* rhombohedral GaAl6As5Sb2 (R3m, #160): GGA-PBEsol heat of formation -0.30 eV atom⁻¹
* Ti2MoN3 (Immm), at 8 GPa: r²SCAN longest center-to-vertex distance in the Ti coordination polyhedron 2.122 Å, volumetric change -2.403 %
* rhombohedral Co2NiCu (R3m, #160), +0.8% (10-10) biaxial strain: AM05 density of states N(E) averaged over approximately EF ± 0.2 eV 0.891 states/eV per atom, ⟨vF⟩ 3.209 10⁵ m/s, spin polarisation of the electronic states near the Fermi level -59.41 %, maximum local spin moment 1.580 Bohr magnetons
* orthorhombic Ta3NbSe16I2 (F222, #22), under uniaxial strain of -1% in the [001] direction: GGA-PBEsol longest center-to-vertex distance in the Ta coordination polyhedron 2.704 Å, mean transverse strain ε_trans 0.147 %
* orthorhombic OsNi2Sn7 (Fmm2, #42): GGA-PBE theoretical Eg sampled on the k-grid (possibly larger than the full-zone gap, set to 0 when less than 0.1 eV) 0.00 eV
* tetragonal SrPbHfTiO6 (I-4, #82), -2% (100) biaxial strain: GGA-PBEsol theoretical energy band gap 2.49 eV
* rhombohedral CdHgZn3S5 (R3m, #160), +0.8% (0001) biaxial strain: r²SCAN theoretical energy band gap 1.18 eV
* BaNbSb2 (I4/mmm): GGA-PBEsol heat of formation -0.57 eV atom⁻¹
* cubic SiC7 (P-43m, #215): MACE-MPA-0 (machine-learned potential) heat of formation 0.50 eV atom⁻¹
* zirconium nitride bromide, sheet: optB88-vdW lowest zone-centre optic mode frequency (negative when imaginary) 42.03 cm^-1
* orthorhombic Cu3CTe (Amm2, #38), in the unit cell of Cu3CSe: GGA-PBE average nearest-neighbor distance 2.143 Å, mean distance between the tellurium site and the 5 closest atoms 2.772 Å
* tetragonal GaBAs2 (P-4m2, #115): r²SCAN electron effective mass m* 0.25 m₀
* CuPbF6 (P-1), +1.5% shear strain between [001] and [100]: r²SCAN maximum local spin moment 0.847 Bohr magnetons
* LaIr3Ge2 (P6/mmm), +3% uniaxial strain along [1-100], other dimensions held: r²SCAN density of states N(E) averaged over approximately EF ± 0.2 eV 0.296 states/eV per atom, strain energy 15.09 meV atom⁻¹, uniaxial stress (tension positive) 8.745 GPa
* rhombohedral LiBiF4 (R-3m, #166): r2SCAN+D3(BJ) (remark: doubtful) mh* (harmonic average over directions) 5.994 m₀
* InGa5As3P3 (P3m1): GGA-PBE theoretical smallest direct gap 0.328 eV
* NaMg14Nb (P-6m2): revPBE density of states N(E) averaged over approximately EF ± 0.4 eV 0.542 states/eV per atom
* tetragonal Li4Ti2SiGeO10 (P-4m2, #115): WC (remark: doubtful: it includes the strain energy of another functional's geometry) heat of formation -2.54 eV atom⁻¹
* rhombohedral Cd2AsCl (R3m, #160), +0.8% (0001) biaxial strain: GGA-PBEsol atomic volume 28.8 Å3/atom
* moissanite-6H (silicon carbide), initialized in form 1 of P63mc: GGA-PBE relative energy E_rel (reference: P3m1 structure) -0.34 meV atom⁻¹
* wurtzite SiGe: GGA-PBE K0 74 GPa
* tetragonal TiNbCN (P4/mmm, #123): LDA (VWN) theoretical energy band gap 0.00 eV
* FeNi (P4/mmm), on the lattice of FePd: r²SCAN theoretical energy band gap 0.00 eV
* orthorhombic SrBiO2Br (Cmcm, #63): r2SCAN+SOC GH 22.18 GPa, polycrystalline Young's modulus (Hill) 56.76 GPa, polycrystalline Poisson's ratio ν (Hill average) 0.280, vL (polycrystal) 3.370 km/s, polycrystalline transverse sound velocity 1.864 km/s, elastic-constant Debye temperature TD 223.2 K